Calculated properties

r²SCAN+rVV10 predicts that a surface Al atom (bonded to 3 O, and to N of the adsorbate; 0.3 Å above the adsorbate-free surface's top heavy atom; one of 2 alike) beside reacted Ta(NMe2)5 (split into C8H24N4Ta (on Al and O) and C2H6N (on Al)) on bare, unpassivated (0001) surface of the α polymorph of Al₂O₃ (surface concentration Γ = 0.73 nm⁻²) (remark: other products may be lower) has a shortest bond length Al-O of 1.71 Å, a longest bond length Al-O of 1.73 Å and a bond length Al-N (to the adsorbate) of 1.95 Å. r²SCAN+rVV10 gives an Al atom (in C3H8AlO2; bonded to 2 O, and to 2 O of the surface) of the adsorbed product of the step O-AlMe(OiPr)* + H2O → O-Al(OH)(OiPr)* + CH4 (earlier: AlMe2(OiPr) monomer binds at O-H and loses Me as CH4) on α-cristobalite SiO2(101) with 4.9 single silanols per nm² (coverage 0.61 per nm²) (remark: the product may have lower forms) a shortest bond length Al-O of 1.70 Å, a longest bond length Al-O of 1.73 Å, a shortest bond length Al-O (to the surface) of 1.72 Å, a longest bond length Al-O (to the surface) of 1.94 Å and a height above the adsorbate-free surface's top heavy atom of 0.8 Å.